Simulation summary

Task: estimate the r²SCAN result for orthorhombic BiCrO₃.
Answer: formation energy -1.84 eV/atom

Q: What does r²SCAN give for Ca2Ta2O7 (space group P21/c)?
A: The formation energy is -3.18 eV/atom.

Q: What does HSE give for orthorhombic Sr₃Zr₂O₇ (space group Ccce)?
A: The formation energy is -3.30 eV/atom.

Task: estimate the r2SCAN+D4 result for Sb3AsTe6 (space group P21/m).
Answer: formation energy -0.06 eV/atom

Task: estimate the r²SCAN result for orthorhombic Ca₄Zr₃O₁₀ (space group Pbca).
Answer: formation energy -3.55 eV/atom

Q: What does r2SCAN+U give for magnesite (MgCO₃)?
A: The formation energy is -2.30 eV/atom.
Experiment gives it a formation enthalpy of -1112 kJ/mol (298 K).

Task: estimate the r2SCANh result for tetragonal Y₇V₈WO₃₂ (space group I4̄).
Answer: formation energy -3.13 eV/atom

Task: estimate the r2SCAN+D4 result for trigonal SbTe (space group P3̄m1).
Answer: formation energy -0.10 eV/atom